Computed values

Compound	Space group	Theory	Remark	Energy relative to the composition-weighted average of ZrSe2 and HfSe2 in their Pca21 forms [meV/atom]
HfZrSe4	Pc	LAK	doubtful: it includes the strain energy of another functional's geometry	0.407